First-principles data

| crystal | symmetry | case | method | remark | result |
|---|---|---|---|---|---|
| baddeleyite (ZrO2) | - | Ir_Zr defect, total magnetization (μB): 3 for q = +2, 2 for q = +1 | r2SCAN | the spin is unsure; the carrier changes its orbital on the way; the host also self-traps holes; such barriers missed their lab check, and real ones can be far lower | height of the crossing point above the initial-state minimum in the configuration coordinate diagram, hole capture at q = +1 0.00 eV; Marcus-theory energy barrier to hole capture, initial charge +1 0.00 eV |
| HfZrO4 | Pc | vacancy of O next to a vacancy of Zr, on the O site with 2 Hf + 2 Zr neighbours at a mean 2.19 Å, net spin 0 μB at charge +2 and 1 μB at charge +1, in a metastable form at charge +1 | HSE06 | a lower electronic state was found; one vibration describes it poorly; from an extrapolated curve; such barriers missed their lab check, and real ones can be far lower | classical electron trapping barrier from configuration-coordinate potential energy curves, defect charge +2 before capture 0.01 eV; electron capture barrier from Marcus theory (initial charge state +2) 0.03 eV |
| rutile TiO2 | P42/mnm | Pt on Ti's site, net spin 1 μB at charge +1 and 0 μB at charge 0 | DD-r2SCAN | depends on the cell's size; such barriers missed their lab check, and real ones can be far lower | classical electron trapping barrier from configuration-coordinate potential energy curves, defect charge +1 before capture 1.10 eV; electron capture barrier from Marcus theory (initial charge state +1) 1.30 eV |
| wurtzite GaN | P6_3mc | nearest-neighbor Be_Ga–Mg_Ga pair, total magnetization (μB): 1 for q = -1, 0 for q = -2 | HISS | the pair isn't bound at some charges; from an extrapolated curve; such barriers missed their lab check, and real ones can be far lower | height of the crossing point above the initial-state minimum in the configuration coordinate diagram, hole capture at q = -2 0.16 eV |
| α-Al2O3 | - | nearest-neighbor La_Al–Va_O pair, overall spin moment 0 μB when the defect charge is +2, 1 μB when it is +1, metastable arrangement when it is +1 | r2SCAN | such barriers missed their lab check, and real ones can be far lower | classical electron trapping barrier from configuration-coordinate potential energy curves, defect charge +2 before capture 0.96 eV; electron capture barrier from Marcus theory (initial charge state +2) 0.83 eV; height of the crossing point above the initial-state minimum in the configuration coordinate diagram, hole capture at q = +1 0.88 eV; Marcus-theory energy barrier to hole capture, initial charge +1 0.80 eV |
| BN | F-43m | Mg on B's site, net spin 1 μB at charge 0 and 0 μB at charge -1 | HISS | from an extrapolated curve; such barriers missed their lab check, and real ones can be far lower | height of the crossing point above the initial-state minimum in the configuration coordinate diagram, hole capture at q = -1 0.05 eV; Marcus-theory energy barrier to hole capture, initial charge -1 0.02 eV |
| 4H-SiC | - | nearest-neighbor Al_Si–Va_Si pair, hexagonal and quasi-cubic Si sites, net spin 1 μB at charge 0 and 2 μB at charge -1, metastable configuration at charge 0 | HSE06 | the same atoms are lower as another defect; may be a broken-symmetry spin state; the spin is unsure; the pair isn't bound at some charges; such barriers missed their lab check, and real ones can be far lower | height of the crossing point above the initial-state minimum in the configuration coordinate diagram, hole capture at q = -1 0.21 eV; Marcus-theory energy barrier to hole capture, initial charge -1 0.09 eV |
| α-quartz SiO2 | P3_221 | nearest-neighbor F_O–Va_O pair, overall spin moment 1 μB when the defect charge is +2, 0 μB when it is +1, metastable arrangement when it is +2 | HSE06 | one charge is never the lowest (negative U); the pair isn't bound at some charges; the carrier changes its orbital on the way; from an extrapolated curve; such barriers missed their lab check, and real ones can be far lower | height of the crossing point above the initial-state minimum in the configuration coordinate diagram, hole capture at q = +1 0.57 eV; Marcus-theory energy barrier to hole capture, initial charge +1 0.58 eV |
| zinc-blende GaAs | F-43m | vacancy of As next to interstitial H, net spin 1 μB at charge -1 and 0 μB at charge -2 | HISS | one charge is never the lowest (negative U); the same atoms are lower as another defect; one vibration describes it poorly; such barriers missed their lab check, and real ones can be far lower | classical electron trapping barrier from configuration-coordinate potential energy curves, defect charge -1 before capture 0.17 eV |
| 2H-MoS2 | P6_3/mmc | Va_S defect, total magnetization (μB): 0 for q = 0, 1 for q = -1 | DD-r2SCAN | may be a broken-symmetry spin state; from an extrapolated curve; such barriers missed their lab check, and real ones can be far lower | classical electron trapping barrier from configuration-coordinate potential energy curves, defect charge 0 before capture 0.90 eV |
| antiferrodistortive TiSrO3 | - | Cu_Ti defect, overall spin moment 1 μB when the defect charge is 0, 2 μB when it is -1, metastable arrangement when it is 0 | HISS | may be a broken-symmetry spin state; the carrier changes its orbital on the way; depends on the cell's size; may include a distortion of the host itself; from an extrapolated curve; such barriers missed their lab check, and real ones can be far lower | classical electron trapping barrier from configuration-coordinate potential energy curves, defect charge 0 before capture 0.95 eV; electron capture barrier from Marcus theory (initial charge state 0) 1.20 eV; Marcus-theory energy barrier to hole capture, initial charge -1 0.06 eV |
| rutile SnO2 | - | Zn_Sn defect, total magnetization (μB): 2 for q = 0, 1 for q = -1 | HISS | the same atoms are lower as another defect; such barriers missed their lab check, and real ones can be far lower | classical electron trapping barrier from configuration-coordinate potential energy curves, defect charge 0 before capture 0.15 eV; electron capture barrier from Marcus theory (initial charge state 0) 0.15 eV; Marcus-theory energy barrier to hole capture, initial charge -1 0.01 eV |
| zinc-blende SiGe | F-43m | Au on Si's site, an ordered alloy, net spin 1 μB at charge 0 and 0 μB at charge -1 | r2SCAN | the spin is unsure; from an extrapolated curve; such barriers missed their lab check, and real ones can be far lower | classical electron trapping barrier from configuration-coordinate potential energy curves, defect charge 0 before capture 0.21 eV |
| diamond cubic Si | - | nearest-neighbor S_Si–O_i pair, total magnetization (μB): 0 for q = +2, 1 for q = +1 | DD-r2SCAN | such barriers missed their lab check, and real ones can be far lower | height of the crossing point above the initial-state minimum in the configuration coordinate diagram, hole capture at q = +1 0.06 eV; Marcus-theory energy barrier to hole capture, initial charge +1 0.04 eV |
| InGaZnO4 | P2/m | Li on Zn's site next to N on O's site, with its cations ordered, on the O site with 2 Ga + 2 Zn neighbours at a mean 2.03 Å, net spin 1 μB at charge -1 and 0 μB at charge -2 | r2SCAN | the pair isn't bound at some charges; one charge would lose its carrier to a band; such barriers missed their lab check, and real ones can be far lower | classical electron trapping barrier from configuration-coordinate potential energy curves, defect charge -1 before capture 0.47 eV; electron capture barrier from Marcus theory (initial charge state -1) 0.42 eV; Marcus-theory energy barrier to hole capture, initial charge -2 0.13 eV |
| zinc-blende ZnS | - | Va_Zn defect, total magnetization (μB): 0 for q = 0, 1 for q = -1 | HSE06 | one charge is never the lowest (negative U); one vibration describes it poorly; such barriers missed their lab check, and real ones can be far lower | classical electron trapping barrier from configuration-coordinate potential energy curves, defect charge 0 before capture 0.00 eV |
| HfO2 | Pca21 | N on O's site, on the O site with 3 Hf neighbours at a mean 2.10 Å, net spin 1 μB at charge 0 and 0 μB at charge -1, in a metastable form at charge -1 | r2SCAN | from an extrapolated curve; such barriers missed their lab check, and real ones can be far lower | height of the crossing point above the initial-state minimum in the configuration coordinate diagram, hole capture at q = -1 0.06 eV |
| hexagonal La2O3 | P-3m1 | C on La's site, net spin 3 μB at charge +4 and 2 μB at charge +3, in a metastable form at charge +3 | DD-r2SCAN | it has rearranged away from the named sites; the same atoms are lower as another defect; the spin is unsure; the host also self-traps holes; from an extrapolated curve; such barriers missed their lab check, and real ones can be far lower | height of the crossing point above the initial-state minimum in the configuration coordinate diagram, hole capture at q = +3 0.01 eV; Marcus-theory energy barrier to hole capture, initial charge +3 0.02 eV |
| rock-salt MgO | - | Ge_Mg defect, total magnetization (μB): 0 for q = +2, 1 for q = +1 | DD-r2SCAN | one charge is never the lowest (negative U); from an extrapolated curve; such barriers missed their lab check, and real ones can be far lower | classical electron trapping barrier from configuration-coordinate potential energy curves, defect charge +2 before capture 0.05 eV; electron capture barrier from Marcus theory (initial charge state +2) 0.02 eV; Marcus-theory energy barrier to hole capture, initial charge +1 1.37 eV |
| zircon-type HfSiO4 | - | Sb_Hf defect, total magnetization (μB): 0 for q = -3, 1 for q = -4 | HSE06 | one charge is never the lowest (negative U); such barriers missed their lab check, and real ones can be far lower | classical electron trapping barrier from configuration-coordinate potential energy curves, defect charge -3 before capture 0.13 eV; electron capture barrier from Marcus theory (initial charge state -3) 0.12 eV |
| monoclinic Ga2O3 | - | nearest-neighbor Ca_Ga–Va_Ga pair, on Ga bonded to 4 O at 1.84 Å on average and Ga bonded to 6 O at 2.00 Å on average, magnetization 0 μB per cell at charge -2 and 1 μB per cell at charge -3, not the lowest-energy form at charge -2 | HSE06 | one charge is never the lowest (negative U); may be a broken-symmetry spin state; the pair isn't bound at some charges; an unsure charge correction; the carrier's state changes on the way, so the curve is extrapolated; the carrier changes its orbital on the way; from an extrapolated curve; such barriers missed their lab check, and real ones can be far lower | classical electron trapping barrier from configuration-coordinate potential energy curves, defect charge -2 before capture 0.25 eV |
| cubic Sc2O3 | - | Va_Sc defect, Sc site with 6 O ligands, mean bond length 2.12 Å, net spin moment 1 μB when the charge is -2 and 0 μB when it is -3 | DD-r2SCAN | one charge is never the lowest (negative U); the carrier changes its orbital on the way; such barriers missed their lab check, and real ones can be far lower | classical electron trapping barrier from configuration-coordinate potential energy curves, defect charge -2 before capture 1.92 eV; electron capture barrier from Marcus theory (initial charge state -2) 1.98 eV; Marcus-theory energy barrier to hole capture, initial charge -3 0.10 eV |
| bixbyite In2O3 | Ia-3 | Au_In defect, at the In site with 6 O neighbors (average distance 2.19 Å), spin moment 1 μB in the +1 charge state and 0 μB in the 0 charge state, with the +1 charge state in a metastable structure | DD-r2SCAN | one charge is never the lowest (negative U); the host also self-traps holes; such barriers missed their lab check, and real ones can be far lower | height of the crossing point above the initial-state minimum in the configuration coordinate diagram, hole capture at q = 0 0.14 eV; Marcus-theory energy barrier to hole capture, initial charge 0 0.06 eV |
| CuAu-I ordered InGaAs2 | P-4m2 | Ti on Ga's site, net spin 0 μB at charge +1 and 1 μB at charge 0 | r2SCAN | one charge would lose its carrier to a band; such barriers missed their lab check, and real ones can be far lower | classical electron trapping barrier from configuration-coordinate potential energy curves, defect charge +1 before capture 0.03 eV; electron capture barrier from Marcus theory (initial charge state +1) 0.03 eV; height of the crossing point above the initial-state minimum in the configuration coordinate diagram, hole capture at q = 0 0.08 eV; Marcus-theory energy barrier to hole capture, initial charge 0 0.08 eV |
| cubic diamond (C) | - | W_C defect, total magnetization (μB): 0 for q = +2, 1 for q = +1 | r2SCAN | one charge would lose its carrier to a band; such barriers missed their lab check, and real ones can be far lower | height of the crossing point above the initial-state minimum in the configuration coordinate diagram, hole capture at q = +1 0.47 eV; Marcus-theory energy barrier to hole capture, initial charge +1 0.22 eV |
| zinc-blende CdTe | F-43m | Pb on Cd's site, net spin 0 μB at charge +2 and 1 μB at charge +1 | HSE06 | from an extrapolated curve; such barriers missed their lab check, and real ones can be far lower | classical electron trapping barrier from configuration-coordinate potential energy curves, defect charge +2 before capture 0.96 eV |
| alpha-BeO | - | B_Be defect, overall spin moment 0 μB when the defect charge is -3, 1 μB when it is -4, metastable arrangement when it is -4 | HISS | the same atoms are lower as another defect; an unsure charge correction; one vibration describes it poorly; such barriers missed their lab check, and real ones can be far lower | classical electron trapping barrier from configuration-coordinate potential energy curves, defect charge -3 before capture 0.22 eV; electron capture barrier from Marcus theory (initial charge state -3) 0.18 eV |
| wurtzite AlN | P6_3mc | nearest-neighbor Zn_Al–H_i pair, total magnetization (μB): 1 for q = -1, 0 for q = -2 | r2SCAN | one charge is never the lowest (negative U); the pair isn't bound at some charges; such barriers missed their lab check, and real ones can be far lower | classical electron trapping barrier from configuration-coordinate potential energy curves, defect charge -1 before capture 0.19 eV; electron capture barrier from Marcus theory (initial charge state -1) 0.33 eV; Marcus-theory energy barrier to hole capture, initial charge -2 0.23 eV |
| diamond-cubic Ge | Fd-3m | P on Ge's site next to a vacancy of Ge, net spin 1 μB at charge -2 and 0 μB at charge -3 | DD-r2SCAN | less sure for a partly filled level; from an extrapolated curve; such barriers missed their lab check, and real ones can be far lower | height of the crossing point above the initial-state minimum in the configuration coordinate diagram, hole capture at q = -3 1.91 eV |